SiC, In migration by the interstitial mechanism, 4H, charge +1
functional: RPA+ on r²SCAN's orbitals
remark: this method missed its lab check
hopping barrier within the (0 0 1) plane: 3.30 eV

GaAs, N migration by the interstitial mechanism, zinc-blende, charge -1
functional: DFT (r2SCAN)
3D migration barrier: 1.61 eV

GaN in P63mc, B migration by the interstitial mechanism, wurtzite, charge +3
functional: hybrid DFT (HSE06)
barrier to migration along the (0 0 1) plane: 1.33 eV

zinc oxide (ZnO), migration of the calcium interstitial, q=+2
functional: RPA+ on r²SCAN's orbitals
remark: In r2SCAN a form with the displaced host atom further from the guest, or the host further rearranged, lies up to 0.3 eV below the lowest compact form; this method missed its lab check
hopping barrier within the (0 0 1) plane: 0.47 eV